Simulation summary

At the HSE12s level, the (100) surface of LaPtPdAl2 in P4/nmm (6.5 Å film) shows a calculated band gap of 0.00 eV.